Simulation summary

formula & symmetry & system & functional & remark & result \\
\hline
AlSe & Immm & - & LDA & - & V/N 19.4 Å^3/atom \\
ordered GaP0.25As0.5Sb0.25 & R3m, No. 160 & in the In4PAs2Sb lattice & GGA-PBEsol & - & mean nearest-neighbor separation 2.611 Å; ⟨d⟩ from the Ga site to its 4 NNs 2.664 Å \\
FeIn2Si & P63/mmc, No. 194 & - & PET-OMat-S (machine-learned potential) & doubtful: it relaxed to a cell whose proportions differ from the given one's by over 8% & VRH shear modulus G 29.60 GPa; E_VRH 80.22 GPa; elastic tensor component C11 179.6 GPa; elastic tensor component C12 109.8 GPa; elastic tensor component C13 75.59 GPa; elastic tensor component C33 77.84 GPa \\
RbCa2Cl5 & Immm, No. 71 & - & LDA & doubtful: it includes the strain energy of another functional's geometry & formation energy -2.50 eV per atom \\